Calculations on the gas-phase reaction MoH4 → MoH3 + H with a collision-limit estimate on ωB97M(2)//PBE0-D3(BJ) (remark: not checked against measurements) yield a log10 of the upper limit to the high-pressure-limit rate constant (s⁻¹) at 200 °C of -9.6, a log10 of the upper limit to the high-pressure-limit rate constant (s⁻¹) at 300 °C of -4.9 and a log10 of the upper limit to the high-pressure-limit rate constant (s⁻¹) at 400 °C of -1.6. Calculations on an ordered monolayer of the phosphonic acid C11H26NO3P (R-PO(OH)2 → RPO3H* + ½ H2, R = 11-aminoundecyl) on clean copper (111) surface (surface density 4.55 molecules per nm², 1 in each cell) with r2SCAN+rVV10 on rev-vdW-DF2 geometries (remark: not checked against measurements) yield an average reaction energy per adsorbate (uncoated surface and gas as reference, negative = favourable) of -2.56 eV and a substrate work function before coating of 4.94 eV. Calculations on a Zn atom (bonded to 4 O at 1.88 to 2.02 Å) in low-density amorphous structure of InGaZnO4 at 5.53 grams per cubic centimetre (quenched sample no. 4, free of defects) with DFT (r2SCAN) (remark: such values missed their lab check; a learned potential made the glass) yield a zinc-67 quadrupolar coupling C_Q of -19.3 MHz and an asymmetry ηQ of the quadrupole coupling tensor of 0.85. With r2SCAN+rVV10, we obtain for P42/nmc-phase HfO2 with 6.25% La cation substitution, charge-compensated by vacancies on 1.56% of O sites, plus uncompensated vacancies on another 1.56% of O sites (fully relaxed, single Hf30La2O62 SQS) (remark: not checked against measurements; the tetragonal cell is distorted, and is tetragonal only on average) a pseudocubic lattice parameter, shortest axis of 5.110 angstrom, an intermediate pseudocubic lattice constant of 5.111 angstrom and a longest pseudocubic lattice constant of 5.148 angstrom. With HSE06 on r2SCAN geometries, we obtain for a Ga atom (neighbours O at 1.84, 1.84 and 1.84 Å; H at 1.65 Å; nearest metal Zn at 3.09 Å; 1.65 Å from the defect) at an O vacancy holding one H (charge -1; as H on metal; the missing O was bonded to 2 Ga and 1 Zn; nearest metals Ga at 1.8 Å, Zn at 1.9 Å, Ga at 2.7 Å, Ga at 3.1 Å and Ga at 3.4 Å) in amorphous In-Ga-Zn-O (In:Ga:Zn = 1:1:4) (remark: such values missed their lab check; a learned potential made the glass; it may ionize in a larger cell; metals trap two of the electrons, and in HSE06 such forms are almost never as stable as charge +1) a ⁷¹Ga quadrupole coupling C_Q (eQV_zz/h) of 13.8 MHz and an asymmetry ηQ of the quadrupole coupling tensor of 0.85. With DFT (r2SCAN), we obtain for N on C's site next to interstitial H in 4H-SiC (P63mc) (4H polytype, charge 0, Cs symmetry, local vibrational mode: the 2nd highest of 4) a H→D isotope shift of the defect's harmonic vibrational frequency of -412.9 cm-1, a ratio of harmonic wavenumbers before and after replacing the H atom in the defect with deuterium of 1.373 and a Δω_harm (¹⁴N → ¹⁵N at the defect N) of -1.7 cm-1. With r2SCAN ΔSCF on r2SCAN+rVV10 geometries, we obtain for a Cl atom (bonded to Al, and to Hf of the surface) of intact adsorbed AlCl3 on amorphous HfO2 with 6.7 OH groups/nm² (areal coverage of 0.84 per square nanometer) (remark: not checked against measurements; one small patch, and a learned potential made the glass; a bond of the surface opens) a Cl 2p3/2 core-level shift (CLS) from the line of Cl bound to Al in gas-phase AlCl3 of -2.66 eV, an initial-state contribution to the Cl 2p3/2 core-level shift relative to Cl bonded to Al in gas-phase AlCl3 of -1.28 eV and a final-state effect on the Cl 2p3/2 core-electron binding energy shift from Cl bonded to Al in gaseous AlCl3 of -1.38 eV. Calculations on gaseous Ag(NH3) (name: amminesilver) with CCSD(T)//ωB97X-D3(BJ) (remark: not checked against measurements) yield an IE_v of 6.05 eV, an adiabatic IP of 5.85 eV, a vertical electron affinity of 0.64 eV, an AEA to a weakly bound anionic complex of fragments of 1.28 eV and a VDE of the anion (dissociated into weakly bound fragments) of 1.51 eV. Calculations on the reaction Ru(cymene)(chd)* → Ru(cyclo[C(C(CH3)2)CHCHC(CH3)CHCH])(chd)* + H* on Ru(0001) precovered with 5.0 H per nm² (1.59 nm² cell, chd: 1,3-cyclohexadiene, cymene: p-cymene) with RPBE//rev-vdW-DF2 (remark: the search may have missed a lower arrangement of the layer; any barrier to entering the layer is left out) yield an ETS relative to the gas-phase reactant of 1.67 eV. With CCSD(T)//ωB97X-D3(BJ), we obtain for the gas-phase dissociative ionization e⁻ + LaMe2(OH) → LaMe(OH)⁺ + CH3 + 2 e⁻ (remark: not checked against measurements) a 0 K thermochemical limit for the reaction of 7.70 eV. With HSE06 + Boltzmann transport with a constant relaxation time, we obtain for hexagonal Zr5GeSb3 (P63/mcm, No. 193) (after r2SCAN structural relaxation) (remark: the same calculation in r2SCAN missed its lab check on Hall coefficients for a constant mean free path) an ordinary Hall coefficient R0 at 295 K in a weak field parallel to a (negative for electron-like carriers) of -23.1 ×10⁻¹⁰ m³/C, a 295 K low-field ordinary Hall coefficient (B along c, electrons negative, holes positive) of -11.6 ×10⁻¹⁰ m³/C and an ordinary Hall effect (OHE) coefficient averaged over orientations at 295 K (weak field, negative for electrons) of -19.3 ×10⁻¹⁰ m³/C. With scalar-relativistic Hartree-Fock, we obtain for the isolated neutral Ni–Nb diatomic system (lowest-energy electronic solution found, head-on encounter, energy as ECM) (remark: not checked against measurements) an apsis of the collision at 3000 eV of 0.4217 angstrom. With DFT (LDA), we obtain for wurtzite GaN containing 25 at.% indium relative to total cations (fully relaxed, single Ga36In12N48 SQS) (remark: the same calculation in r2SCAN+rVV10 missed its lab check) an ε∞ (E ⊥ c) of 6.28 and a high-frequency dielectric constant parallel to the c axis of 6.48. Calculations on an O atom (bonded to 1 In and 2 Ga; 2.93 Å from the defect) at interstitial H (charge -1; as H on metal; nearest metals Ga at 1.6 Å, In at 2.7 Å, Zn at 2.8 Å, In at 3.1 Å and Ga at 3.5 Å) in amorphous In-Ga-Zn-O (In:Ga:Zn = 2:2:1) with DFT (r2SCAN) (remark: not checked against measurements; a learned potential made the glass; usually not the lowest form at this charge; includes a lasting rearrangement of the glass; without the cell's charged background, about 0.2 eV higher per unit of positive charge; with the core hole its sign may differ) yield a ΔEB(O 1s, initial state) with respect to the pristine-film O average of 0.09 eV and an O 1s binding energy shift without final-state effects, relative to the same atom in the absence of the defect of -0.12 eV. With HSE06 on r2SCAN geometries, we obtain for an O atom (bonded to 4 Zn; 2.35 Å from the defect) at an O vacancy (charge +2; the missing O was bonded to 4 Zn; nearest metals Zn at 2.0 Å, Zn at 2.4 Å, Zn at 2.4 Å, Zn at 2.5 Å and Zn at 3.2 Å) in amorphous InZnO_x (In/Zn = 1/5) (remark: such values missed their lab check; a learned potential made the glass; includes a lasting rearrangement of the glass; the sign means little, as η is near 1) a ¹⁷O QCC (C_Q) of -2.87 MHz. Calculations on Fe at the bcc Mo Σ9 (114)[1-10] symmetric tilt GB (on a Mo site at a distance of 1.9 Å from the grain boundary plane, 1 solute atom per 0.84 nm² of boundary) with DFT (r2SCAN) (remark: this method missed its lab check) yield an energy change on moving the solute from a substitutional site in bulk Mo to the segregation site of -0.13 eV. With scalar-relativistic LDA, we obtain for the isolated neutral Y–Ru diatomic system (lowest-energy state found, classical scattering from the repulsive branch, as a function of c.m. collision energy) (remark: not checked against measurements) a transport cross section at 100 eV of 4.37 Å², a transport cross section at 300 eV of 2.96 Å², a transport cross section at 1000 eV of 1.72 Å² and a transport cross section at 3000 eV of 0.899 Å². Calculations on reacted C2H4 (inserted into a surface Si-O bond) on dried amorphous SiO2, with strained, exposed Si and 1.4 free OH per nm² (coverage 0.69 per nm²) with r2SCAN on r2SCAN+rVV10 geometries (remark: one small patch, and a learned potential made the glass; the surface is metastable, as it has a lower form; other products may be lower) yield a vacuum-level shift upon adsorption (vs. the adsorbate-free surface) of -0.39 eV. Calculations on W(CO)6 on Si(100)-(2×1) bearing a NH2–H pair on every dimer in the same-side (non-alternating) arrangement along the row (undissociated, 0.85 molecules/nm²) with r2SCAN+rVV10 (remark: not checked against measurements) yield an adsorption energy, negative when adsorption is favourable of -0.45 eV. With DFT (r2SCAN), we obtain for polar orthorhombic (Pca21) Hf0.5Zr0.5O2 with Y on 6.25% of the cation sites and compensating vacancies on 1.56% of the O sites ((001) film at -1% biaxial strain, one quasi-random Hf15Zr15Y2O63 cell, lowest unconstrained path found for polarization reversal in 32 formula units) (remark: not checked against measurements) a barrier height for polarization switching of 31.5 meV per formula unit. Calculations on the reaction Pt(CH3)2(cod)* → Pt(CH3)2* + cod* on Si-terminated PtSi(011) (axes b < a < c) (cod: 1,5-cyclooctadiene) with RPBE//rev-vdW-DF2 (remark: this method puts whole depositions too far uphill; a pose with a barely broken bond is lower) yield a ΔrE for separately adsorbed species of -1.72 eV. With HSE06 + Boltzmann transport with a constant mean free path, we obtain for La2C3 (I-43d) (r2SCAN structure) (remark: the same calculation in r2SCAN missed its lab check) an effective carrier density derived from the magnitude of the averaged Hall coefficient at 295 K of 1.75 ×10²² cm⁻³ and a Hall mobility at 295 K normalized to a 1 nm mean free path of 0.584 cm²/Vs. With ωB97X-D3(BJ), we obtain for the transition state of the gas-phase ligand exchange HfCl4 + Zn(C2H5)2 → Hf(C2H5)Cl3 + Zn(C2H5)Cl (singlet path) a Zn···Cl separation in the nascent bond of 2.70 angstrom and a Mayer bond order (MBO) of the Zn–Cl bond being formed of 0.21. With DFT (PBEsol), we obtain for amorphous Ru80P20 (melt-quenched) (remark: a learned potential made the glass) a typical spacing between each phosphorus atom and the closest other phosphorus atom of 3.24 angstrom, a characteristic distance from P to its nearest Ru neighbour of 2.28 angstrom and a typical spacing between each ruthenium atom and the closest other ruthenium atom of 2.55 angstrom.